{"compound": "YPd₅Ga₂", "space_group": "I4/mmm, tetragonal", "system": "(114) surface plane, top layer 2 Pd, then YPdGa₂", "method": "r²SCAN", "out-of-plane displacement of outer palladium atoms (positive away from the slab centre) [Å]": -0.12}
{"compound": "BaPtAsO₆", "space_group": "P312, trigonal", "system": "(101̄1) surface plane, top layer 2 O, then As", "method": "r²SCAN", "work function [eV]": 6.18}
{"compound": "elpasolite Cs2NaBiF6", "space_group": "Fm-3m", "system": "(100) surface, ending in half a plane of Cs2F2 over NaBiF4", "method": "r²SCAN", "surface energy σ [J/m^2]": 0.35}
{"compound": "In₂SiF₆", "space_group": "Fmmm, orthorhombic", "system": "(013) surface plane, top layer In, then F, F and SiF₂", "method": "r2SCAN+rVV10", "mean tensile surface stress (τ11 + τ22)/2 [N/m]": 0.1}
{"compound": "triclinic CaSi₂O₅", "system": "native Ca interstitial", "method": "r2SCAN with HSE06 band edges", "remark": "further charges may be stable", "(+2/+1) double donor level above the valence band [eV]": 4.81, "(+2/+1) double donor level below the conduction band [eV]": 2.13, "(+1/0) donor level above the valence band [eV]": 5.14, "(+1/0) donor level below the conduction band [eV]": 1.79}
{"compound": "ordered Hf₀.₂₅Zr₀.₇₅N", "space_group": "Pm3̄m, cubic", "system": "(100) surface plane, top layer Zr₂N₂, then HfZrN₂ and, on the other side, top layer HfZrN₂, then Zr₂N₂", "method": "r²SCAN", "average surface energy of the two slab faces [J/m^2]": 1.61, "average isotropic surface stress (positive = tensile) [N/m]": 3.4}
{"compound": "Tb2Ni2Sn", "space_group": "P4/mbm", "system": "(201) surface, ending in Ni over Tb", "method": "r²SCAN", "out-of-plane displacement of outer nickel atoms (positive away from the slab centre) [Å]": -0.28}
{"compound": "NiSc₇Cl₁₂", "space_group": "R3̄, rhombohedral", "system": "(314̄2) surface plane, top layer Sc, then NiSc₅Cl₁₂, from the bulk band edges", "method": "r²SCAN", "ionisation energy [eV]": 3.50}